Calculated properties

crystal; symmetry; case; method; remark; result
zinc-blende InP; F-43m; C on P's site next to C on P's site, charge +2, Cs symmetry, local vibrational mode: the 5th highest of 5, in a phonon gap; r2SCAN; -; vibration angle from a ⟨110⟩ direction for the other defect C atom 0 deg
cubic Y2O3; Ia-3; Al on Y's site next to interstitial O, charge +2, C1 symmetry, local vibrational mode: the 3rd highest of 3; r2SCAN; may lie within the host's longitudinal optical band; angle between ⟨110⟩ and the displacement of the defect Al atom 3 deg